| Crystal | System | Method | Remark | Result |
|---|---|---|---|---|
| gas-phase protolysis RhCp(CO)2 + HI → RhI(CO)2 + CpH | - | transition-state theory with Eckart tunneling on ωB97M-V//ωB97X-D3(BJ) | this method missed its lab check on rates | log10 of the fraction of collisions leading to reaction at 100 °C (high-pressure limit) -17.4; log10 of the fraction of collisions leading to reaction at 200 °C (high-pressure limit) -14.7; log10 of the fraction of collisions leading to reaction at 300 °C (high-pressure limit) -13.0; log10 of the fraction of collisions leading to reaction at 400 °C (high-pressure limit) -11.7 |
| bare Ru(0001) | reaction MoO2Cl2 → MoO2Cl* + Cl* at a full inhibitor layer of trimethoxy(propyl)silane (bound by Si(nPr)(OMe)3 → SiC6H15O3* + ½ H2; 1.9 per nm²), less one molecule per cell,, 1.57 nm² cell, gas at 10 Pa | transition-state theory on optB88-vdW//r2SCAN+rVV10 | not checked against measurements; an upper limit; with estimated vibrations | log10 of the reaction probability at 400 °C 0.0 |
| bare molybdenum(110) | reaction MoCl5 → MoCl4* + Cl* at a full inhibitor layer of 2,2,6,6-tetramethyl-3,5-heptanedione (enol) (bound by Hthd → C11H19O2* + ½ H2; 1.3 per nm²), less one molecule per cell,, 1.54 nm² cell, gas at 10 Pa | transition-state theory on optB88-vdW//r2SCAN+rVV10 | not checked against measurements; an upper limit; with estimated vibrations | log10 of the reaction probability at 400 °C 0.0 |
| bare Cu(111) | reaction SiH2I2 → SiH2I* + I*, 0.88 nm² cell, gas at 10 Pa | transition-state theory on r2SCAN+rVV10 | this method missed its lab check on sticking probabilities; an upper limit; no saddle was found | log10 of the reaction probability at 250 °C 0.0 |
| formation of MoO(SiH3O)(SiH3)F2 from MoO2F2 and Si2H6 via gas-phase addition | - | transition-state theory with Eckart tunneling on ωB97M-V//ωB97X-D3(BJ) | not checked against measurements; may be far slower at low pressure | log10 of the fraction of collisions leading to reaction at 100 °C (high-pressure limit) -21.4; log10 of the fraction of collisions leading to reaction at 200 °C (high-pressure limit) -18.0; log10 of the fraction of collisions leading to reaction at 300 °C (high-pressure limit) -15.8; log10 of the fraction of collisions leading to reaction at 400 °C (high-pressure limit) -14.2 |
| gas-phase conversion of SiH2Cl2 to SiHCl2OCH3 via protonolysis by CH3OH with release of H2 | - | transition-state theory with Eckart tunneling on ωB97M-V//ωB97X-D3(BJ) | this method missed its lab check on rates | log10 of the fraction of collisions leading to reaction at 100 °C (high-pressure limit) -19.9; log10 of the fraction of collisions leading to reaction at 200 °C (high-pressure limit) -16.9; log10 of the fraction of collisions leading to reaction at 300 °C (high-pressure limit) -14.9; log10 of the fraction of collisions leading to reaction at 400 °C (high-pressure limit) -13.4 |
| the gas-phase reaction MoCp2 + Si(NH2)4 → MoH(NHSi(NH2)3)Cp2 | second reactant: a molecular model of an amino group; surface modeled: silicon nitride | transition-state theory with Eckart tunneling on ωB97M-V//ωB97X-D3(BJ) | not checked against measurements; needs a change of spin, so may be far slower | log₁₀ reaction probability per collision (100 °C, singlet surface, high-pressure limit) -15.4; log₁₀ reaction probability per collision (200 °C, singlet surface, high-pressure limit) -13.6; log₁₀ reaction probability per collision (300 °C, singlet surface, high-pressure limit) -12.4; log₁₀ reaction probability per collision (400 °C, singlet surface, high-pressure limit) -11.5 |
| pristine TiN(100) | reaction [Cl]* + Ru(EtCp)2 → EtCp* + [Cl]Ru(EtCp) (Ru(EtCp)2 = bis(ethylcyclopentadienyl)ruthenium) at a full inhibitor layer of trichloro(propyl)silane (bound by Si(nPr)Cl3 → SiC3H7Cl2* + Cl*; 1.7 per nm²), less one molecule per cell,, 1.78 nm² cell, gas at 10 Pa | transition-state theory on rev-vdW-DF2//r2SCAN+rVV10 | not checked against measurements; no saddle was found; the products lie above the transition state; with estimated vibrations | log10 of the reaction probability at 250 °C -29.4 |
| gas-phase silylation reaction TaI5 + SiH4 → Ta(SiH3)I4 + HI | - | transition-state theory with Eckart tunneling on ωB97M-V//ωB97X-D3(BJ) | not checked against measurements | log10 of the fraction of collisions leading to reaction at 100 °C (high-pressure limit) -19.2; log10 of the fraction of collisions leading to reaction at 200 °C (high-pressure limit) -16.0; log10 of the fraction of collisions leading to reaction at 300 °C (high-pressure limit) -13.9; log10 of the fraction of collisions leading to reaction at 400 °C (high-pressure limit) -12.3 |
| bare tungsten(110) | reaction MoO2Cl2 → MoO2Cl* + Cl*, 1.13 nm² cell, gas at 10 Pa | transition-state theory on r2SCAN+rVV10 | this method missed its lab check on sticking probabilities; an upper limit; no saddle was found | log10 of the reaction probability at 250 °C 0.0 |
| the gas-phase silylation Ga(CH3)3 + SiH4 → Ga(SiH3)(CH3)2 + CH4 | - | transition-state theory with Eckart tunneling on ωB97M-V//ωB97X-D3(BJ) | not checked against measurements | log10 of the fraction of collisions leading to reaction at 100 °C (high-pressure limit) -24.3; log10 of the fraction of collisions leading to reaction at 200 °C (high-pressure limit) -20.0; log10 of the fraction of collisions leading to reaction at 300 °C (high-pressure limit) -17.1; log10 of the fraction of collisions leading to reaction at 400 °C (high-pressure limit) -15.1 |
| amorphous HfO2 with 6.7 OH/nm² | reaction O-H* + Hf(NMe2)4 → O-Hf(NMe2)3* + HNMe2 (Hf(NMe2)4 = tetrakis(dimethylamido)hafnium) at a full inhibitor layer of butanethiol (bound by BuSH + OH* → C4H9S* + H2O; 3.3 per nm²), 1.19 nm² cell, gas at 10 Pa | transition-state theory on rev-vdW-DF2//r2SCAN+rVV10 | not checked against measurements; no saddle was found; one patch of a glass that a learned potential made; the products lie above the transition state; with estimated vibrations | log10 of the reaction probability at 250 °C -9.6 |